DFT results

TiFe2Zn in P4/mmm / SevenNet-0 (machine-learned potential) (remark: doubtful: it relaxed to a cell whose proportions differ from the given one's by over 8%) / bulk modulus 192 GPa
carbon dioxide in P42/mnm, tetragonal / r2SCAN+D3(BJ) / median energy of the optical transitions 9.874 eV
C3H3BrN2O3 in P21/m, monoclinic / HSE06+D3 (remark: doubtful) / hole mass (harmonic mean over directions) 2.754 m_e
LiPtPd2 in P4/mmm, tetragonal, at the lattice parameters of MgPtPd2 / HSE / elastic constant C13 93.69 GPa / elastic constant C33 142.5 GPa / elastic constant C44 56.76 GPa / Poisson's ratio (Hill average) 0.335 / longitudinal speed of sound in a polycrystal 3.636 km/s / transverse speed of sound in a polycrystal 1.814 km/s
KScIn2Br6 in R3, rhombohedral, 6 GPa / GW (G₀W₀@PBEsol) / calculated smallest direct gap 3.939 eV
CoAgInBi in Pmn21, orthorhombic, under uniaxial strain of -2.25% in the [100] direction / r²SCAN / density of states within about 0.2 eV of the Fermi level 0.576 states/eV per atom / energy relative to the unstrained cell 1.903 meV/atom / uniaxial stress, positive in tension -1.198 GPa
RbInBiH in P3m1, trigonal / SG4 / elastic constant C44 11.51 GPa / Poisson's ratio (Hill average) 0.258 / longitudinal speed of sound in a polycrystal 2.453 km/s / transverse speed of sound in a polycrystal 1.401 km/s / elastic Debye temperature 148.7 K
LuAgS2 in I41md, tetragonal, 6 GPa / r²SCAN / volume 19 Å³/atom
Ti2Co3Cu2 in R3m, rhombohedral / GGA-PBEsol / net magnetic moment 0.3 μB/atom
Ti6C5Se in C2/m / LAK / density of states within about 0.4 eV of the Fermi level 0.291 states/eV per atom
Li2SiSe2S in Cmc21, orthorhombic / MACE-MPA-0 (machine-learned potential) / shear modulus (Hill average) 11.42 GPa / Young's modulus (Hill average) 30.02 GPa / Poisson's ratio (Hill average) 0.315 / longitudinal speed of sound in a polycrystal 3.831 km/s / transverse speed of sound in a polycrystal 1.992 km/s / elastic Debye temperature 235.8 K
zinc silicon arsenide in I-42d, tetragonal, at the lattice parameters of SnSiAs2 / DFT-LDA / calculated band gap 0.0 eV; vs experimental value: unstrained ZnSiAs2 (chalcopyrite, I-42d): band gap = 1.7 eV (300 K, direct)
Mn2Pb in P-62m, hexagonal / MACE-MPA-0 (machine-learned potential) / lowest optical phonon at the zone centre (negative if imaginary) 23.52 cm⁻¹
Y3AsS in P21/m, monoclinic / PET-MAD-S 1.6 (machine-learned potential) / shear modulus (Hill average) 44.37 GPa / Young's modulus (Hill average) 109.2 GPa / Poisson's ratio (Hill average) 0.231 / longitudinal speed of sound in a polycrystal 5.070 km/s / transverse speed of sound in a polycrystal 2.999 km/s / elastic Debye temperature 337.6 K
GaAl2P3 in Cc, monoclinic / r2SCAN+D3(BJ) / hole mass (harmonic mean over directions) 0.322 m_e
ThCu2Sb2 in P-3m1, trigonal / TM / volume 23 Å³/atom